Calculated properties

formula  case  theory  remark  result
adsorbate-free Si(001)-(2×1)  reaction BCl3(g) → BCl2* + Cl* (dissociative adsorption; the two halves go to neighbouring atoms of two dimers in one row) at whichever two nearby dimer atoms give the lowest path (bare Si and bare Si), 2.36 nm² cell  r2SCAN+rVV10  not checked against measurements  adsorption energy before reaction (negative if bound) -1.13 eV; reaction energy (from the separated reactants to the product, at the best site found) -2.36 eV
otherwise H-passivated Si(001)-2×1 surface with rebonded SB steps  reaction PH3(g) → PH2* + H* (dissociative adsorption) at two neighbouring rebonded atoms at a step's foot (bare Ge and bare Ge), 4.73 nm² cell  RPBE//r2SCAN+rVV10  not checked against measurements  adsorption energy before reaction (negative if bound) -0.58 eV; reaction energy (from the separated reactants to the product) -1.48 eV
α-cristobalite SiO2(101) with 4.9 Q3 silanols (single Si-OH) per nm²  reaction O-H* + SiMe3(OEt) → O-SiMe2(OEt)* + CH4 (first ligand exchange), 1.63 nm² cell  HSE06-D3(BJ)//r2SCAN+rVV10  not checked against measurements  adsorption energy before reaction (negative if bound) -0.93 eV; reaction energy (from the separated reactants to the separated products) -1.98 eV; reaction energy (from the separated reactants to the adsorbed products, before desorption) -2.16 eV; desorption energy of the gaseous product 0.18 eV
pristine amorphous HfO2 surface  etch step *HfF3 + HF(g) → *HfF3-F + H (on 1 O) (HF splitting its H-F bond; once the site has reacted with 3 HF), 1.19 nm² cell  rev-vdW-DF2//r2SCAN+rVV10  not checked against measurements; one patch of a glass that a learned potential made  adsorption energy before reaction (negative if bound) -1.05 eV